With PET-OMat-S (machine-learned potential), we obtain for Al3V3N8 in P-6 a K0 of 163 GPa.

With LDA, we obtain for InAlN2 in P3m1 (-2% biaxial strain in the (0001) plane) an E_strained − E_unstrained of 10.77 meV/atom and an avg. in-plane stress (+ = tension) of -7.025 GPa.

Calculations on the indium gallium arsenide InGaAs2 in Aem2, orthorhombic with PBEsol yield a ΔEf of -0.2 eV atom⁻¹.

With PBEsol+D3, we obtain for a 2D sheet of GeSnI4 (-1.5% equibiaxial in-plane strain) (remark: doubtful) a directionally averaged hole effective mass (harmonic mean) of 1.330 m_e.

Experimentally, unstrained CaO (Fm-3m) has a band gap of 7.03 eV. With WC, we obtain for rock-salt CaO in Fm-3m, cubic ((001) in-plane biaxial strain of +2%) a calculated band gap of 3.4 eV.

With PBE, we obtain for half-Heusler TiCoAs in F-43m (at 10 GPa) (remark: without LO-TO splitting) a maximum zone-center phonon frequency (no LO-TO splitting) of 308 1/cm.

With r2SCAN, we obtain for SnCsI2Br in Imma, orthorhombic (ordered Imma structure) an average volume per atom of 45 A^3/atom.

Calculations on the lead tin selenide Pb4Sn3Se7 in R-3m, rhombohedral ((0001) in-plane biaxial strain of -1%) with MACE-MPA-0 (machine-learned potential) yield an average volume per atom of 29 A^3/atom.